[r2SCAN] interstitial H near the interface of Hf0.5Zr0.5O2/SiO2 on Si(001), 0.3 Å into the amorphous SiO2 from interface 4, the lower (001) face of Si against SiO2, bonded to 1 O at charge +1, bonded to 1 Si at charge -1 (remark: one site in one model; one charge is only metastable; its depth differs with its charge; the same calculation in HSE06 missed its lab check): transition level above valence band of Si (0/-1) = -0.39 eV
[PBEsol] Sc-substituted polar orthorhombic ZrO2 with Sc on 6.25% of cation sites and 1.56% of the O sites vacant to compensate it, (001) film at -2% biaxial strain, one quasi-random Zr30Sc2O63 cell, single domain, axis 1 the long one and 3 along the polarization as counted from fluorite (remark: not checked against measurements; functionals disagree widely): piezoelectric constant d33,f of a clamped film (along its normal) = -1.75 pm/V
[LAK on r2SCAN geometries] a-Ga2O3, O atom (neighbours Ga at 1.85 Å (which has 4 O), Ga at 1.86 Å (5 O), Ga at 2.11 Å (6 O); 2.23 Å from the defect) at an O vacancy (charge +1; the missing O was bonded to 4 Ga; nearest metals Ga at 1.7 Å, Ga at 2.1 Å, Ga at 2.2 Å, Ga at 2.3 Å and Ga at 3.3 Å) (remark: a learned potential made the glass; this form is never the stable one in HSE06): net s spin on the atom (in its PAW sphere) = 0.008 electrons, net p spin on the atom (in its PAW sphere) = 0.060 electrons
[PBE0-D3(BJ)//ωB97X-D3(BJ)] gas-phase dissociation HfF2(NMe2) → HfF(NMe2) + F (remark: not checked against measurements): bond dissociation energy at 0 K = 6.79 eV
[r2SCAN] an interstitial N2 molecule in amorphous In-Zn oxide (In:Zn = 1:5), charge 0, as an N2 molecule, with N bonded to Zn at 2.46 Å, and N bonded to Zn at 2.18 Å (remark: a learned potential made the glass): N-N bond length = 1.098 Å, highest harmonic wavenumber of the defect's atoms, with the host held = 2333 cm-1, mean Bader charge of that N = -0.07 e
[harmonic transition-state theory on r2SCAN+rVV10//rev-vdW-DF2] elementary step MoCl5(ads) + H(ads) → MoCl4(ads) + HCl(ads) on the Si-terminated (110) surface of Mo5Si3 (remark: the same calculation in rev-vdW-DF2 missed its lab check on barriers; only an estimate, as no saddle converged; further bonds break past the saddle): log10 of the forward rate constant in s⁻¹ (200 °C, per site at unit coverages) = -10.5, log10 of the forward rate constant in s⁻¹ (300 °C, per site at unit coverages) = -6.0, log10 of the forward rate constant in s⁻¹ (400 °C, per site at unit coverages) = -2.9
[RPBE + dilute-defect thermodynamics with r2SCAN vibrations] titanium trialuminide [I4/mmm], Al-on-Ti antisite defect, D022 structure (remark: not checked against measurements): log10 of the equilibrium concentration per lattice site at 400 °C (stoichiometric crystal) = -9.0, log10 of the equilibrium concentration per lattice site at 400 °C (0.2 at.% excess Al) = -2.7, log10 of the equilibrium concentration per lattice site at 400 °C (0.2 at.% excess Ti) = -15.2
[RPBE//rev-vdW-DF2] cyclo[CH(SiI)CHCHCHCH] adsorbed on Sc/Si-terminated ScSi(010) (axes c < a < b) (remark: the same calculation in rev-vdW-DF2 missed its lab check; some starts fell apart, so it may be short-lived): formation energy (against HI(g), SiH4(g), CH4(g) and H2(g)) = 5.29 eV
[LAK on r2SCAN geometries] amorphous In-Zn oxide (In:Zn = 1:2), In atom (bonded to 4 O; to 5 O without the defect; 2.15 Å from the defect) at an O vacancy (charge +2; the missing O was bonded to 4 In; nearest metals In at 2.1 Å, In at 2.2 Å, In at 2.4 Å, In at 2.8 Å and Zn at 3.0 Å) (remark: such values missed their lab check, which had only other elements; a learned potential made the glass; includes a lasting rearrangement of the glass): quadrupole coupling C_Q of ¹¹⁵In = 218 MHz
[DD-RSH-CAM] monoclinic zirconium(IV) oxide [P21/c], Ta replacing Zr: distance from the Ta atom to its nearest neighbour, O (charge +1) = 1.93 Å, displacement of the Ta atom from the lattice site (charge +1) = 0.02 Å, distance from the Ta atom to its nearest neighbour, O (charge 0) = 2.01 Å, displacement of the Ta atom from the lattice site (charge 0) = 0.02 Å, distance from the Ta atom to its nearest neighbour, O (charge -1) = 2.08 Å, displacement of the Ta atom from the lattice site (charge -1) = 0.09 Å
[harmonic transition-state theory on rev-vdW-DF2] dissociation of adsorbed TiH(NH2)F into adsorbed Ti(NH2)F and H on the N/Ti-terminated TiN(100) surface (remark: this method missed its lab check on barriers): log10 of the forward rate constant in s⁻¹ (200 °C) = 1.2, log10 of the forward rate constant in s⁻¹ (300 °C) = 3.3, log10 of the forward rate constant in s⁻¹ (400 °C) = 4.8, log10 of the backward rate constant in s⁻¹ (300 °C, per site at unit coverages) = 10.1
[LAK on r2SCAN geometries] amorphous oxide of In and Zn in the atomic ratio 1:3, H atom (neighbours Zn at 1.69 Å (which has 3 O), Zn at 1.70 Å (3 O), In at 2.44 Å (5 O); nearest O at 2.94 and 3.05 Å) at an O vacancy holding two H (charge +2; as one H on metal and a hydroxyl; the missing O was bonded to 1 In and 3 Zn; nearest metals Zn at 1.9 Å, Zn at 1.9 Å, In at 2.4 Å, Zn at 2.5 Å and Zn at 3.0 Å) (remark: such values missed their lab check, which had only other elements; a learned potential made the glass; the sign means little, as η is near 1): quadrupole coupling C_Q of ²H = -0.044 MHz, field-gradient asymmetry η = 0.95
[RPBE] the (21-34) twin boundary in WC-type MoP (remark: not checked against measurements): grain boundary energy = 1.632 J/m²
[ωB97M-V/C-PCM//B3LYP-D4] aqueous cleavage of the Si-O bond of Si(OSi(OH)3)(OH)2-OSi(OH)3 (a cluster model of SiO2) by HF with H3O⁺, 3 further explicit waters, etchant at 1 mol/L, its parts already together, an alternative to the lowest path found, associative path (remark: this method missed its lab check): Gibbs energy barrier at 25 °C (largest rise from the reactants or any minimum reached first) = 50.4 kJ/mol
[PBEsol ΔSCF on r2SCAN geometries] a-HfO2/a-SiO2 MIM structure (TiN(001) electrodes, added O dose of 1.7 × 10¹⁴ atoms/cm²), O atom (bonded to 2 Hf at 1.97 to 2.01 Å and 1 Ti at 2.04 Å; 2.0 Å into the amorphous HfO2 from the electrode's outer plane) in a stack (remark: atoms' shifts narrowly missed their lab check; one small model of the interface; the shift's zero is unsure by a few tenths of an eV): core-level O 1s binding-energy shift (relative to the mean line 3 to 5.5 Å from the metal in the amorphous HfO2) = -0.47 eV, initial-state part of the O 1s shift (relative to the mean line 3 to 5.5 Å from the metal in the amorphous HfO2) = -0.22 eV, final-state (screening) part of the O 1s shift (relative to the mean line 3 to 5.5 Å from the metal in the amorphous HfO2) = -0.25 eV
[r2SCAN+rVV10] (2×1)-reconstructed Si(100) carrying one H on every dimer atom, etch step (*Si)2(*SiH)SiCl + Cl(g) → Si-Cl-Si, with the radical bridging the two atoms whose bond has parted (Cl• breaking the Si-Si dimer bond), 1.18 nm² cell (remark: not checked against measurements; its electronic state is in doubt; without the halogen atom's spin-orbit coupling): reaction energy (from the separated reactants to the product) = -1.63 eV
[r2SCAN on r2SCAN+rVV10 geometries] bare RuAl(110), surface Ru atom (bonded to H, 6 Al and 4 Ru, and to P of the adsorbate; 0.1 Å above the adsorbate-free surface's top heavy atom; one of 2 alike) beside reacted PH3 (split into HP (on Ru) and 2 × H (on Ru)), coverage 1.00 per nm² (remark: other products may be lower): Bader charge of Ru (ground state) = -1.40 e, Bader charge of Ru (with the core hole, counting its charge) = -1.34 e
[r2SCAN-D4//ωB97X-D3(BJ)] dissociative electron capture by gaseous WOBr4 to give WOBr3 + Br⁻ (remark: not checked against measurements): thermochemical threshold energy at 0 K = -0.96 eV
[HSE06 on r2SCAN+rVV10 geometries] CaHfO3 perovskite, (110) film at +2% biaxial strain, space group Pnma (remark: not checked against measurements): calculated band gap = 6.21 eV
[transition-state theory on rev-vdW-DF2//r2SCAN+rVV10] methyl-modified amorphous SiO2 (SiOCH surrogate, 2.8 Si-CH3 and 1.4 OH groups/nm²) with O-H* converted to O-WF5* by WF6 through HF elimination, H2 adsorbed, 1.45 nm² cell (remark: not checked against measurements; one patch of a glass that a learned potential made; the slab may have a lower form): Arrhenius activation energy of molecular desorption (250 °C) = 0.01 eV, log10 of the rate constant of molecular desorption in s⁻¹ (150 °C) = 12.3, log10 of the rate constant of molecular desorption in s⁻¹ (250 °C) = 12.3, log10 of the rate constant of molecular desorption in s⁻¹ (350 °C) = 12.3, log10 of the rate constant of molecular desorption in s⁻¹ (450 °C) = 12.3
[PBEsol + Boltzmann transport with a constant relaxation time] AlY2Ge3 [Pnma], r2SCAN structure, axes b < a < c (remark: the same calculation in r2SCAN missed its lab check on Hall coefficients for a constant mean free path; a component's sign depends on the scattering that is assumed; so anisotropic that a polycrystal's value can lie far from the mean): ordinary weak-field Hall coefficient at 295 K (negative if electron-like) (field along a) = -6.27 ×10⁻¹⁰ m³/C, ordinary weak-field Hall coefficient at 295 K (negative if electron-like) (field along b) = 0.536 ×10⁻¹⁰ m³/C, ordinary weak-field Hall coefficient at 295 K (negative if electron-like) (field along c) = 4.25 ×10⁻¹⁰ m³/C, ordinary weak-field Hall coefficient at 295 K (negative if electron-like) (averaged over directions) = -0.495 ×10⁻¹⁰ m³/C
[scalar-relativistic Hartree-Fock] free pair of neutral manganese and thallium atoms, lowest electronic state found, classical scattering by the repulsive part of the potential, by centre-of-mass energy (remark: not checked against measurements): momentum-transfer cross section (at 100 eV) = 4.95 Å², momentum-transfer cross section (at 300 eV) = 3.01 Å², momentum-transfer cross section (at 1000 eV) = 1.64 Å², momentum-transfer cross section (at 3000 eV) = 0.899 Å²
[r2SCAN with semicore states] amorphous multicomponent oxide with In, Ga and Zn cations in a mole ratio of 4:1:1, O atom (bonded to 3 In and 1 Zn at 2.01 to 2.34 Å), defect-free, quenched sample 3 (remark: such values missed their lab check; a learned potential made the glass): quadrupole coupling C_Q of ¹⁷O = 2.73 MHz
[scalar-relativistic r2SCAN] free pair of neutral helium and nickel atoms, lowest electronic state found, relative to the separate atoms (remark: not checked against measurements): interaction energy (1.2 Å apart) = 2.584 eV, interaction energy (1.3 Å apart) = 1.664 eV, interaction energy (1.4 Å apart) = 1.158 eV, interaction energy (1.5 Å apart) = 0.799 eV, interaction energy (1.6 Å apart) = 0.575 eV, interaction energy (1.8 Å apart) = 0.352 eV
[transition-state theory on r2SCAN+rVV10] bare Cu(111), (cyclopentadienyl)tris(dimethylamido)hafnium adsorbed on a full inhibitor layer of benzotriazole (bound by benzotriazole → C6H4N3* + ½ H2; 4.7 per nm²), 1.48 nm² cell (remark: not checked against measurements; with estimated vibrations): log10 of the rate constant of molecular desorption in s⁻¹ (150 °C) = 12.7
[r2SCAN with HSE06 band edges] ScAl7N8 [Cm], interstitial Ni, an ordered alloy (remark: a lower state may be missing; less sure for a partly filled d or f shell; the host's gap may be too narrow): transition level above valence band (+2/+1) = 2.08 eV, transition level below conduction band (+2/+1) = 3.27 eV, transition level above valence band (+1/0) = 2.92 eV, transition level below conduction band (+1/0) = 2.42 eV
[PBEsol on r2SCAN geometries] TaN [P-6m2], Ag on N's site (remark: not checked against measurements; may not be converged with the cell's size): solution energy (against bulk Ag and N2) = 12.40 eV
[ωB97X-D3(BJ)] gaseous InCl(OEt)⁻, singlet, anion of: chloro(ethoxo)indium: zero-point energy = 1.901 eV
[transition-state theory on PBE0-D3(BJ)] gas-phase reaction In(iBu)3 → InH(iBu)2 + Me2C=CH2 (remark: not checked against measurements): log10 of the high-pressure rate constant in s⁻¹ (200 °C) = -1.2, log10 of the high-pressure rate constant in s⁻¹ (300 °C) = 1.3, log10 of the high-pressure rate constant in s⁻¹ (400 °C) = 3.0
[PBEsol] hexagonal close-packed titanium, Li on a lattice site (remark: this method missed its lab check): lowest principal value of the elastic dipole (positive if it expands the crystal) = -1.5 eV, middle principal value of the elastic dipole (positive if it expands the crystal) = -1.5 eV, highest principal value of the elastic dipole (positive if it expands the crystal) = -1.4 eV
[PBE0-D3(BJ) on r2SCAN+rVV10 geometries] organosilicate glass (SiCOH) with CH3/Si = 1 (Si22C22O33H66 model), reaction Si-O + HBr → Si-Br + H-O of one molecule with one Si-O bond, at one 1.64 Å bond picked for a low transition state, with the attacked Si bonded to O at 1.62, O at 1.64, O at 1.65 and C at 1.84 Å, and the leaving O to 2 Si at an angle of 127° to the bond (remark: not checked against measurements; the glass is a bond-switching model): energy of the molecule beside the bond before it reacts (relative to the free gas and the empty glass) = -0.51 eV
[r2SCAN-D4/SMD//B3LYP-D4] aqueous cleavage of the B-O bond of [B(OH)2F-OSiH3]⁻ (a cluster model of borosilicate glass) by water (helped by H3PO4), 3 further explicit waters, etchant at 1 mol/L, dissociative path (remark: this method missed its lab check; the change with temperature is unreliable): log10 of the Eyring rate per bond in s⁻¹ (80 °C, 1 mol/L of etchant) = 8.7, log10 of the Eyring rate per bond in s⁻¹ (160 °C, 1 mol/L of etchant) = 7.8